Crystal & Symmetry & Case & Method & Ionization potential (IP) [eV] \\
\hline
RbAgGaF6 & C2, No. 5 & (100) surface plane, 11.5 Å film & GGA-PBEsol & 7.18 \\